First-principles data

Calculations on Ti₅NbN₆ (space group C2/m) ((001) biaxial strain, ε = +1.5%) with PBEsol yield a lattice constant a of 10.09 Å, a lattice constant b of 3.040 Å, a lattice constant c of 8.452 Å, a density of 5.936 g/cm³, a mean distance to the nearest neighbour of 2.100 Å and a shortest distance from Nb to its first shell of neighbours of 2.157 Å.